Computed values

Formula & Case & Theory & Remark & Result \\
\hline
W(110) (clean surface) & MoF6 adsorbed on a full inhibitor layer of butanethiol (bound by BuSH → C4H9S* + ½ H2; 6.1 per nm²), at a gas pressure of 10 Pa, in a 1.48 nm² simulation cell & transition-state theory on rev-vdW-DF2//r2SCAN+rVV10 & not checked against measurements; each molecule is taken to wait as the bound ion; the adsorbed precursor is ionized, so this holds only at about one per cell; with estimated vibrations & log10 of the equilibrium fractional coverage of the molecular (non-dissociated) precursor state at 400 °C, ignoring its reactions -2.2 \\
OH-terminated amorphous HfO2 (6.7 OH nm⁻²) & 1-octanethiol adsorbed, at a gas pressure of 10 Pa, in a 2.39 nm² simulation cell & transition-state theory on r2SCAN+rVV10 & not checked against measurements; one patch of a glass that a learned potential made & log10 of the equilibrium fractional coverage of the molecular (non-dissociated) precursor state at 250 °C, ignoring its reactions -1.5 \\
bare TiN(100) & Mo(CO)6 adsorbed on a full inhibitor layer of acetic acid (bound by AcOH → C2H3O2* + ½ H2; 5.6 per nm²), 1.78 nm² cell, gas at 10 Pa & transition-state theory on rev-vdW-DF2//r2SCAN+rVV10 & not checked against measurements; with estimated vibrations & log10 of the equilibrium fractional coverage of the molecular (non-dissociated) precursor state at 250 °C, ignoring its reactions -9.8 \\